Computed values

[rev-vdW-DF2] Al2O3(0001) (α phase, clean surface), ordered monolayer of the carboxylic acid C7H5F9O2 (R-COOH → RCOO* + H*, R = 1H,1H,2H,2H-perfluorohexyl, H* on a surface anion), molecular coverage 3.41 nm⁻², 2 per periodic cell (remark: not checked against measurements): reaction energy per molecule relative to the uncoated surface and gas-phase molecules (negative = favorable) = -2.74 eV, energy change per unit area on reaction of the gas with the uncoated surface (negative if energy is released) = -9.3 eV/nm²
[rev-vdW-DF2] clean rhodium (111) surface, ordered monolayer of the carboxylic acid C13H23F3O2 (R-COOH → RCOO* + ½ H2, R = 12,12,12-trifluorododecyl), molecular coverage 4.02 nm⁻², 1 per periodic cell (remark: not checked against measurements): reaction energy per molecule relative to the uncoated surface and gas-phase molecules (negative = favorable) = -1.86 eV, energy change per unit area on reaction of the gas with the uncoated surface (negative if energy is released) = -7.5 eV/nm², substrate work function before coating = 5.47 eV
[rev-vdW-DF2] clean niobium (110) surface, ordered monolayer of the thiol C6H6S (R-SH → RS* + ½ H2, R = phenyl), molecular coverage 5.21 nm⁻², 2 per periodic cell (remark: not checked against measurements): reaction energy per molecule relative to the uncoated surface and gas-phase molecules (negative = favorable) = -2.84 eV, energy change per unit area on reaction of the gas with the uncoated surface (negative if energy is released) = -14.8 eV/nm², substrate work function before coating = 4.71 eV
[rev-vdW-DF2] clean platinum (111) surface, ordered monolayer of the carboxylic acid C7HF5O2 (R-COOH → RCOO* + ½ H2, R = pentafluorophenyl), molecular coverage 3 nm⁻², 1 per periodic cell (remark: not checked against measurements): reaction energy per molecule relative to the uncoated surface and gas-phase molecules (negative = favorable) = -0.56 eV, energy change per unit area on reaction of the gas with the uncoated surface (negative if energy is released) = -1.7 eV/nm², substrate work function before coating = 5.98 eV
[optB88-vdW on rev-vdW-DF2 geometries] clean rhenium (0001) surface, ordered monolayer of the phosphonic acid C4H11O3P (R-PO(OH)2 → RPO3H* + ½ H2, R = butyl), molecular coverage 4.36 nm⁻², 2 per periodic cell (remark: not checked against measurements): reaction energy per molecule relative to the uncoated surface and gas-phase molecules (negative = favorable) = -2.70 eV
[optB88-vdW on rev-vdW-DF2 geometries] bare RuAl(110), ordered monolayer of the phosphonic acid C6H6F9O3P (R-PO(OH)2 → RPO3H* + ½ H2, R = 1H,1H,2H,2H-perfluorohexyl), 3.19 molecules per nm², 2 per cell (remark: not checked against measurements; r2SCAN+rVV10's magnetism here may be an artefact): reaction energy per molecule relative to the uncoated surface and gas-phase molecules (negative = favorable) = -2.72 eV
[BEEF-vdW on rev-vdW-DF2 geometries] bare rutile TiO2(110), ordered monolayer of the phosphonic acid C11H25O3P (R-PO(OH)2 → RPO3H* + H*, R = undecyl, H* on a surface anion), 3.49 molecules per nm², 2 per cell (remark: not checked against measurements; sensitive to the slab's thickness; protons moved, so the layer isn't quite the equation's product): reaction energy per molecule relative to the uncoated surface and gas-phase molecules (negative = favorable) = -2.40 eV
[BEEF-vdW on rev-vdW-DF2 geometries] β-Si3N4(0001) terminated with 6.0 OH nm⁻² and 6.0 NH nm⁻², ordered monolayer of the aminosilane C10H12F5NSi (O-H* + R-SiMe2(NMe2) → O-SiMe2R* + HNMe2, R = pentafluorophenyl), molecular coverage 2 nm⁻², 1 per periodic cell (remark: not checked against measurements; the uncoated surface has a lower, rebuilt form): reaction energy per molecule relative to the uncoated surface and gas-phase molecules (negative = favorable) = -1.13 eV